First-principles data

With r2SCAN+U shifted to the HSE06 gap, we obtain for CaMg6NiO8 (space group #123) a direct optical absorption onset E_onset at 1 μm⁻¹ of 5.23 eV, a computed absorption onset energy minus bandgap of 0.18 eV, a direct optical absorption onset E_onset at 10 μm⁻¹ of 5.24 eV, an absorption coefficient at 589 nm from direct transitions of 0.00 per μm and a η_max of an ideal 0.5 μm thick solar cell (direct transitions only) of 0.0 %.
Calculations on LiB15 (space group #74) with r²SCAN yield a Drude plasma frequency of 0.82 eV, a Fermi velocity vF (rms) of 3.07 ×10⁵ m/s, a resistivity–mean free path product (ρλ) of 240 ×10⁻¹⁶ Ω m², a smallest intraband plasma frequency of 0.73 eV, a maximum plasma frequency of 0.87 eV and a best-axis ρλ of 213 ×10⁻¹⁶ Ω m².
With r²SCAN, we obtain for La2YCo (space group #62) a La 5d partial density of states at the Fermi level per eV per La atom of 0.86, a La 4f partial density of states at the Fermi level per eV per La atom of 0.090, an Y 4d partial density of states at the Fermi level per eV per Y atom of 0.86 and a Co 3d partial density of states at the Fermi level per eV per Co atom of 0.49.
With r²SCAN, we obtain for LaMgZn2Si2 (space group P-3m1) a shortest Zn–Si bond length of 2.50 Å, a shortest Mg–Zn bond length of 2.81 Å and a shortest La–Si bond length of 3.18 Å.
With r2SCAN+rVV10, we obtain for SmYS2I2 (space group #25) a shortest Y–S bond length of 2.73 Å, a shortest Sm–S bond length of 2.75 Å, a shortest Y–I bond length of 3.04 Å and a shortest Sm–I bond length of 3.09 Å.
Calculations on Sc5Ge2 (space group #15) with r²SCAN yield a formation energy per atom of -0.6 eV atom⁻¹.
With r2SCAN with spin–orbit coupling, we obtain for ordered Sc2Se0.5S2.5 (space group #12) a spin-orbit split-off energy of 0.14 eV, a magnitude of the valence-band spin splitting of 0.00 meV, a valence-band spin-splitting coefficient α of 0.00 eV Å, a SOC-induced conduction-band spin splitting of 0.00 meV and a coefficient α of the linear-in-k spin splitting in the conduction band of 0.00 eV Å.
With r²SCAN, we obtain for Zr6InC (space group #148) a V/N of 21 Å³/atom.